single silicon vacancy near the boundary between SiO$_2$ and (001) Si$_{0.75}$Ge$_{0.25}$ epitaxially strained to Si, 5.0 Å into Si$_{0.75}$Ge$_{0.25}$ from interface no. 1, site having 1 Ge and 3 Si atoms as bonding partners by TASK (remark: one site in one model; shallow levels aren't counted; a nearby site is lower; a lower state of another sort isn't counted) => stable charge with the Fermi level at the VBM of Si0.75Ge0.25 0.00 e, stable charge with the Fermi level at the CBM of Si0.75Ge0.25 -2 e
Ge vacancy near the interface of pseudomorphic Si on Si0.75Ge0.25(001), 7.5 Å into Si$_{0.75}$Ge$_{0.25}$ from interface no. 1, site having 2 Ge and 2 Si atoms as bonding partners by r²SCAN (remark: one site in one model; shallow levels aren't counted; a nearby site is lower; a lower state of another sort isn't counted; includes a wider rearrangement of the stack) => stable charge with the Fermi level at the VBM of Si0.75Ge0.25 0.00 e, stable charge with the Fermi level at the CBM of Si0.75Ge0.25 -2 e
Au on Si's site near the interface of HfO2/SiO2 on Si0.75Ge0.25(001) strained to Si, 3.0 Å into the Si0.75Ge0.25 from interface 1, the upper (001) face of Si0.75Ge0.25 against SiO2 by TASK (remark: one site in one model; shallow levels aren't counted) => stable charge with the Fermi level at the VBM of Si0.75Ge0.25 0.00 e, stable charge with the Fermi level at the CBM of Si0.75Ge0.25 -1 e